DFT results

MACE-MPA-0 (machine-learned potential) run on ScInN2 (R-3m, No. 166) finished: volume per atom = 12.3 A^3/atom
PET-OMat-S (machine-learned potential) run on Sr2SbVO6 (Fm-3m, No. 225) finished: B0 = 151 GPa
optB88-vdW run on ScHO2 (Cmc21, No. 36), nanosheet, 2 layers thick finished: conduction band minimum below the vacuum level = 1.10 eV
PBE run on rutile TiO2 (P42/mnm), N substituting for O, 1 in 16 (remark: doubtful: it includes the strain energy of another functional's geometry) finished: energy of substitution = 4.74 eV